Crystal, Space group, Theory, Formation energy per atom [eV per atom]
MgMoSe₄, P2/c, PBEsol, -0.44